B_Ru substitutional defect in amorphous Ru70Ta30, unweighted average over sites
functional: r²SCAN
remark: this method missed its lab check; a learned potential made the glass; some hops differ from the host atom's; sites were chosen for an easy hop of the host's atom
excess activation energy of vacancy-mediated hopping over Ru's own (hop barrier difference less vacancy binding): -0.39 eV

Ti_Ru substitutional defect in amorphous Ru50Zr50, unweighted average over sites
functional: RPBE on r2SCAN geometries
remark: the same calculation in r2SCAN missed its lab check; a learned potential made the glass; some hops differ from the host atom's; sites were chosen for an easy hop of the host's atom
excess activation energy of vacancy-mediated hopping over Ru's own (hop barrier difference less vacancy binding): 0.78 eV

K_Ru substitutional defect in amorphous Ru70Ta30, unweighted average over sites
functional: PBEsol on r2SCAN geometries
remark: the same calculation in r2SCAN missed its lab check; a learned potential made the glass; some hops differ from the host atom's; only 1 site gave a value; sites were chosen for an easy hop of the host's atom
excess activation energy of vacancy-mediated hopping over Ru's own (hop barrier difference less vacancy binding): -3.05 eV

Zr_Ru substitutional defect in amorphous Ru70Ta30, unweighted average over sites
functional: RPBE on r2SCAN geometries
remark: the same calculation in r2SCAN missed its lab check; a learned potential made the glass; some hops differ from the host atom's; only 2 sites gave a value; sites were chosen for an easy hop of the host's atom
excess activation energy of vacancy-mediated hopping over Ru's own (hop barrier difference less vacancy binding): -1.28 eV

P_Ru substitutional defect in amorphous Ru50Ti50, unweighted average over sites
functional: PBEsol on r2SCAN geometries
remark: the same calculation in r2SCAN missed its lab check; a learned potential made the glass; sites were chosen for an easy hop of the host's atom
excess activation energy of vacancy-mediated hopping over Ru's own (hop barrier difference less vacancy binding): -0.31 eV

Zn_Ru substitutional defect in amorphous Ru50Ta50, unweighted average over sites
functional: RPBE on r2SCAN geometries
remark: the same calculation in r2SCAN missed its lab check; a learned potential made the glass; only 2 sites gave a value; sites were chosen for an easy hop of the host's atom
excess activation energy of vacancy-mediated hopping over Ru's own (hop barrier difference less vacancy binding): -0.10 eV